DFT results

Calculations on Ag2Te2S (space group C2/m) with HSE06 hybrid DFT yield a density of states N(E) averaged over approximately E_F ± 0.4 eV of 0.340 states/eV per atom.
Calculations on Pt2AuCu5 (space group I4/mmm) with r2SCAN+rVV10 yield a density of states N(E) averaged over approximately E_F ± 0.4 eV of 0.386 states/eV per atom.
Calculations on NbZn2Ga (space group P4/mmm) with HSE06 hybrid DFT yield a density of states N(E) averaged over approximately E_F ± 0.4 eV of 0.180 states/eV per atom.
Calculations on v_Mg[0] in MgZrCu4 (space group F-43m) (24-atom simulation cell) with DFT (PBEsol) yield a density of states N(E) averaged over approximately E_F ± 0.4 eV of 0.556 states/eV per atom.
With HSE06 hybrid DFT, we obtain for Ti6IrBi (space group Pm-3) a density of states N(E) averaged over approximately E_F ± 0.4 eV of 0.591 states/eV per atom.
Calculations on W7Ni6 (space group R-3m) with r2SCAN meta-GGA yield a density of states N(E) averaged over approximately E_F ± 0.4 eV of 0.919 states/eV per atom.
With OFR2, we obtain for Pt_Au in Sr8RhAu2 (space group C2/m) (1 of 6 replaced) a density of states N(E) averaged over approximately E_F ± 0.4 eV of 0.680 states/eV per atom.
With LDA (VWN), we obtain for Sc3PdGaSn (space group I4/mmm) a density of states N(E) averaged over approximately E_F ± 0.4 eV of 0.824 states/eV per atom.
With N12, we obtain for Cd_Yb[0] (14-fold site) in Yb5Cu2Cd (space group I4/mcm) (32-atom simulation cell) (remark: doubtful) a density of states N(E) averaged over approximately E_F ± 0.4 eV of 0.594 states/eV per atom.
With HISS, we obtain for Bi_Te in 1T-SiTe2 (1 of 36 replaced) (remark: doubtful) a density of states N(E) averaged over approximately E_F ± 0.4 eV of 0.266 states/eV per atom.
Calculations on Si_Ge in FrAlGe (space group P4/nmm) (1 of 8 replaced) with HSE12 (remark: doubtful) yield a density of states N(E) averaged over approximately E_F ± 0.4 eV of 0.084 states/eV per atom.
Calculations on Ni4CuAg2 (space group Cmcm) with DFT (PBEsol) yield a density of states N(E) averaged over approximately E_F ± 0.4 eV of 1.097 states/eV per atom, a spin polarisation near the Fermi level of -55.13 %, a maximum atom-resolved spin moment of 0.570 Bohr magnetons and a mixing enthalpy with respect to I4/mmm Ni4Cu3 and I4/mmm Ni4Ag3 of 34.91 meV/atom.
With BLYP, we obtain for H_i[0] in TiHf5C5N (space group P2/m) (24-atom simulation cell) a density of states N(E) averaged over approximately E_F ± 0.4 eV of 0.180 states/eV per atom.
With HSE06 hybrid DFT, we obtain for Cu_Ni in CaYNi2As2 (space group P63/mmc) (1 of 12 replaced) a density of states N(E) averaged over approximately E_F ± 0.4 eV of 0.254 states/eV per atom.
With SG4, we obtain for LaOs2B2 (space group Fddd) a density of states N(E) averaged over approximately E_F ± 0.4 eV of 0.460 states/eV per atom.
With TM, we obtain for Mg2Ga (space group P-62m) a density of states N(E) averaged over approximately E_F ± 0.4 eV of 0.335 states/eV per atom.
Calculations on SrZn4Ge3 (space group P4/mmm) with r2SCAN+SOC yield a density of states N(E) averaged over approximately E_F ± 0.4 eV of 0.200 states/eV per atom.
With vdW-DF-C09, we obtain for Fe_Ti[0] (13-fold site) in Ti3Fe2Al (space group P4/mmm) (24-atom simulation cell) a density of states N(E) averaged over approximately E_F ± 0.4 eV of 0.851 states/eV per atom, a spin polarisation near the Fermi level of 2.04 %, a M_tot per cell of 3.535 Bohr magnetons and a maximum atom-resolved spin moment of 2.302 Bohr magnetons.
Calculations on Zr2Te (space group C2/m) with r2SCAN+SOC yield a density of states N(E) averaged over approximately E_F ± 0.4 eV of 0.736 states/eV per atom.
With r2SCAN+SOC, we obtain for v_Ge[0] in BaPdGe2 (space group R-3m) (52-atom simulation cell) a density of states N(E) averaged over approximately E_F ± 0.4 eV of 0.339 states/eV per atom.
Calculations on Ge6Si5C (space group Pm) with HISS yield a density of states N(E) averaged over approximately E_F ± 0.4 eV of 0.015 states/eV per atom.
With HSEsol, we obtain for a neutral N vacancy (next to 4 Hf and 2 W) in HfW3N2 (space group P4mm) (24-atom cell) a density of states N(E) averaged over approximately E_F ± 0.4 eV of 0.302 states/eV per atom.
Calculations on TaCoP (space group Pnma) with DFT (PBEsol) yield a density of states N(E) averaged over approximately E_F ± 0.4 eV of 0.669 states/eV per atom.
With DFT-LDA, we obtain for Hf2Zr2CoRuSi4 (space group Cm) a density of states N(E) averaged over approximately E_F ± 0.4 eV of 0.578 states/eV per atom.
Calculations on Cu4Ge2SeSTe4 (space group Cm) with r2SCAN meta-GGA yield a density of states N(E) averaged over approximately E_F ± 0.4 eV of 0.285 states/eV per atom and a mixing enthalpy with respect to Imm2 Cu2GeSeTe2 and Imm2 Cu2GeSTe2 of 1.318 meV/atom.
With DFT (PBEsol), we obtain for Mg2Y2Pd8Sn3Pb (space group Cm) a density of states N(E) averaged over approximately E_F ± 0.4 eV of 0.420 states/eV per atom and a mixing enthalpy with respect to R-3m MgYPd4Sn2 and R-3m MgYPd4Pb2 of -2.716 meV/atom.
Calculations on v_Zn[0] in Ca2Pd3Zn (space group R-3m) (24-atom simulation cell) with r2SCAN meta-GGA yield a density of states N(E) averaged over approximately E_F ± 0.4 eV of 0.350 states/eV per atom.
Calculations on Sb_Te (site 3 of 4) in Nb2MoSe2Te4 (space group P3m1) (1 of 16 replaced) with optB88-vdW (remark: doubtful: the cells may differ in a second way, such as a distortion that only some of them made, so their differences needn't come from the stated change) yield a density of states N(E) averaged over approximately E_F ± 0.4 eV of 0.622 states/eV per atom.
Calculations on Sn_W in WRh3 (space group P63/mmc) (doped with 16.7% tin) with vdW-DF3-opt1 yield a density of states N(E) averaged over approximately E_F ± 0.4 eV of 0.717 states/eV per atom.
Calculations on Au_i[0] in Mg4AuSn (space group R-3m) (24-atom simulation cell) with DFT (PBEsol) yield a density of states N(E) averaged over approximately E_F ± 0.4 eV of 0.357 states/eV per atom.
With DFT (PBEsol), we obtain for Cs_i[0] in CsMnVCl6 (space group P312) (27-atom simulation cell) a density of states N(E) averaged over approximately E_F ± 0.4 eV of 0.426 states/eV per atom, a spin polarisation near the Fermi level of 100 %, a M_tot per cell of 22 Bohr magnetons and a maximum atom-resolved spin moment of 4.442 Bohr magnetons.
Calculations on Sr_In[0] (14-fold site) in SrIn5 (space group P6/mmm) (36-atom simulation cell) with DFT (PBEsol) (remark: doubtful) yield a density of states N(E) averaged over approximately E_F ± 0.4 eV of 0.529 states/eV per atom.